PW91 run on MnNbAs2 (space group P-3m1), (11-20) surface, 6.8 Å film finished: work function φ = 4.54 eV
LDA run on alpha-ZrSi (space group Pnma), (010) face, 7.6 Å film finished: work function φ = 3.81 eV